Task: estimate the HSE06 hybrid DFT result for an interstitial H2 molecule in amorphous InGaZnO4 (cooled at 270 K/ps) (mean over sites beside voids) (remark: a learned potential made the glass; not checked against measurements).
Answer: lowest single-hop barrier (charge 0, H2 moves to another place) 0.68 eV and lowest single-hop barrier (charge 0, from H2 to one H on metal and a hydroxyl) 0.48 eV

Task: estimate the DD-PBE0 result for interstitial H2 in amorphous In-Zn-O (In:Zn = 5:1) (average over sites adjacent to voids) (remark: a learned potential made the glass; not checked against measurements).
Answer: lowest single-hop barrier (charge 0, from H2 to one H on metal and a hydroxyl) 0.71 eV and lowest single-hop barrier (charge 0, H2 moves to another place) 0.86 eV

Task: estimate the HSE06 hybrid DFT result for a doubly H-occupied O vacancy in amorphous indium gallium zinc oxide (In:Ga:Zn = 3:1:2) (site average) (remark: a learned potential made the glass; not checked against measurements; in r2SCAN it would probably ionise first at some sites).
Answer: lowest single-hop barrier (charge 0, H moves among the metals) 0.71 eV

Task: estimate the HSE06 (relaxed in HSE06) result for H interstitial in 4:2:3 (In:Ga:Zn) amorphous In-Ga-Zn oxide (site average) (remark: a learned potential made the glass; not checked against measurements).
Answer: lowest single-hop barrier (charge +1, the proton moves to another O) 0.67 eV

Q: What does r2SCAN meta-GGA give for one H substituting for O in amorphous In-Ga-Zn oxide (In:Ga:Zn = 2:3:1) (site average) (remark: a learned potential made the glass; not checked against measurements; in r2SCAN it would probably ionise first at some sites)?
A: The lowest single-hop barrier (charge +1, from H on metal to a hydroxyl) is 1.25 eV and the lowest single-hop barrier (charge +1, H moves among the metals) is 1.26 eV.

Q: What does DD-PBE0 give for O-site vacancy in amorphous quaternary In–Ga–Zn–O, In:Ga:Zn = 1:3:2 (site average) (remark: a learned potential made the glass; not checked against measurements; in r2SCAN it would probably ionise first at most sites; a larger cell would probably lower r2SCAN's barrier at some sites)?
A: The lowest single-hop barrier (charge 0, the vacancy moves) is 1.40 eV.

Q: What does r2SCAN meta-GGA give for a doubly H-occupied O vacancy in amorphous indium gallium zinc oxide (In:Ga:Zn = 1:3:6) (site average) (remark: a learned potential made the glass; not checked against measurements)?
A: The lowest single-hop barrier (charge 0, from two H on metals to one H on metal and a hydroxyl) is 1.16 eV and the lowest single-hop barrier (charge 0, H moves among the metals) is 0.75 eV.

Task: estimate the HSE06 hybrid DFT result for interstitial H in amorphous Ga-Zn oxide (Ga:Zn = 5:1) (mean over 11 sites with 1 Ga + 1 Zn around the site) (remark: a learned potential made the glass; not checked against measurements).
Answer: lowest single-hop barrier (charge -1, H moves among the metals) 0.87 eV

Q: What does HISS give for hydrogen interstitial defect in a-In-Zn-O, In/Zn = 2/1 (site average) (remark: a learned potential made the glass; not checked against measurements; in r2SCAN it would probably ionise first at some sites; a larger cell would probably lower r2SCAN's barrier at some sites)?
A: The lowest single-hop barrier (charge -1, H moves among the metals) is 1.07 eV.

Q: What does HSE06 hybrid DFT give for an O vacancy in amorphous In-Zn oxide (In:Zn = 1:3) (mean over 3 sites with 3 In + 1 Zn around the O site) (remark: a learned potential made the glass; not checked against measurements)?
A: The lowest single-hop barrier (charge +2, the vacancy moves) is 0.78 eV.

Q: What does r2SCAN meta-GGA give for interstitial H2 in amorphous In-Ga-O (In:Ga = 2:1) (average over sites adjacent to voids) (remark: a learned potential made the glass; not checked against measurements)?
A: The lowest single-hop barrier (charge 0, from H2 to one H on metal and a hydroxyl) is 0.71 eV and the lowest single-hop barrier (charge 0, H2 moves to another place) is 1.26 eV.

Task: estimate the HSE06 (relaxed in HSE06) result for hydrogen interstitial defect in a-Ga-Zn-O, Ga/Zn = 2/1 (site average) (remark: a learned potential made the glass; not checked against measurements; in r2SCAN it would probably ionise first at some sites).
Answer: lowest single-hop barrier (charge -1, H moves among the metals) 0.85 eV

Task: estimate the HISS result for V_O defect in amorphous In-Ga oxide, In/Ga = 1/2 (site average) (remark: a learned potential made the glass; not checked against measurements; only 15 of 32 sites gave a value; in r2SCAN it would probably ionise first at most sites; a larger cell would probably lower r2SCAN's barrier at most sites).
Answer: lowest single-hop barrier (charge 0, the vacancy moves) 1.91 eV

Q: What does HSE06 (relaxed in HSE06) give for a doubly H-occupied O vacancy in amorphous indium gallium zinc oxide (In:Ga:Zn = 1:1:4) (site average) (remark: a learned potential made the glass; not checked against measurements; a larger cell would probably lower r2SCAN's barrier at some sites)?
A: The lowest single-hop barrier (charge 0, from two H on metals to H2) is 1.64 eV.

Q: What does HSE06 (relaxed in HSE06) give for an O vacancy holding one H in amorphous In-Sn-Zn oxide (In:Sn:Zn = 3:1:2) (mean over sites) (remark: a learned potential made the glass; not checked against measurements; in r2SCAN it would probably ionise first at some sites)?
A: The lowest single-hop barrier (charge +1, from H on metal to a hydroxyl) is 1.15 eV and the lowest single-hop barrier (charge +1, H moves among the metals) is 1.47 eV.

Q: What does DD-PBE0 give for two H trapped at one O vacancy in amorphous In–Zn–O with an In:Zn cation ratio of 1:5 (site average) (remark: a learned potential made the glass; not checked against measurements; a larger cell would probably lower r2SCAN's barrier at most sites)?
A: The lowest single-hop barrier (charge 0, from two H on metals to one H on metal and a hydroxyl) is 1.21 eV.

Q: What does HSE06 hybrid DFT give for H interstitial in 2:1:1 (In:Ga:Zn) amorphous In-Ga-Zn oxide (site average) (remark: a learned potential made the glass; not checked against measurements; in r2SCAN it would probably ionise first at some sites)?
A: The lowest single-hop barrier (charge -1, H moves among the metals) is 0.82 eV.

Task: estimate the r2SCAN meta-GGA result for V_O defect in amorphous Ga-Zn oxide, Ga/Zn = 1/2 (site average) (remark: a learned potential made the glass; not checked against measurements).
Answer: lowest single-hop barrier (charge +2, the vacancy moves) 0.73 eV

Q: What does HSE06 (relaxed in HSE06) give for hydrogen interstitial defect in a-In-Ga-O, In/Ga = 3/1 (site average) (remark: a learned potential made the glass; not checked against measurements)?
A: The lowest single-hop barrier (charge +1, the proton moves to another O) is 0.56 eV.

Task: estimate the HSE06 hybrid DFT result for hydrogen interstitial defect in a-In-Ga-O, In/Ga = 1/1 (site average) (remark: a learned potential made the glass; not checked against measurements; in r2SCAN it would probably ionise first at some sites).
Answer: lowest single-hop barrier (charge -1, H moves among the metals) 0.84 eV

Task: estimate the HSE06 hybrid DFT result for an O vacancy holding two H in amorphous In-Ga-Zn oxide (In:Ga:Zn = 3:2:1) (mean over sites) (remark: a learned potential made the glass; not checked against measurements; in r2SCAN it would probably ionise first at some sites; a larger cell would probably lower r2SCAN's barrier at some sites).
Answer: lowest single-hop barrier (charge 0, from two H on metals to H2) 1.33 eV

Q: What does HSE06 hybrid DFT give for an O vacancy holding one H in amorphous Ga-Zn oxide (Ga:Zn = 1:1) (mean over 9 sites with 2 Ga + 1 Zn around the site) (remark: a learned potential made the glass; not checked against measurements)?
A: The lowest single-hop barrier (charge +1, from H on metal to a hydroxyl) is 1.41 eV.

Q: What does HSE06 hybrid DFT give for an O vacancy occupied by a single H atom in a-In2O3 (9-site average, 4 In around the site) (remark: a learned potential made the glass; not checked against measurements; in r2SCAN it would probably ionise first at some sites)?
A: The lowest single-hop barrier (charge +1, from H on metal to a hydroxyl) is 1.30 eV.

Q: What does DD-PBE0 give for V_O defect in amorphous Ga-Zn oxide, Ga/Zn = 1/5 (site average) (remark: a learned potential made the glass; not checked against measurements)?
A: The lowest single-hop barrier (charge +2, the vacancy moves) is 0.80 eV.